Computed values

the gas-phase dissociative electron attachment e⁻ + GaH3(NCMe) → GaH3⁻ + MeCN (NCMe: acetonitrile) was studied in r2SCAN-D4//ωB97X-D3(BJ) (remark: not checked against measurements), where its thermochemical onset at 0 K equals 0.19 eV.